{"compound": "monoclinic Li2ZnGeO4", "space_group": "Pc", "method": "Boltzmann equation in r²SCAN", "share of the lattice thermal conductivity that is tunnelling between modes at 300 K by the Boltzmann equation in r2SCAN [%]": 1.68, "ratio of the best direction's lattice thermal conductivity to the worst's at 300 K by the Boltzmann equation in r2SCAN": 1.23, "lattice thermal conductivity in r2SCAN at 300 K in the worst direction [W/(m K)]": 12.4, "mean width of the phonons, as a share of their frequency, at 300 K by the Boltzmann equation in r2SCAN [%]": 1.09, "mean lattice thermal conductivity at 300 K by the Boltzmann equation in r2SCAN [W/(m K)]": 13.56}
{"compound": "tetragonal Zr4CuGe", "space_group": "P4/mcc", "method": "r2SCAN", "net magnetic moment [μB per atom]": 0.00}
{"compound": "monoclinic InAl2P3", "space_group": "Cc", "method": "HSE06", "volume [Å³ per atom]": 22.1}
{"compound": "TaO(PO4)", "space_group": "Pnma", "method": "HSE06", "static dielectric constant": 15.4}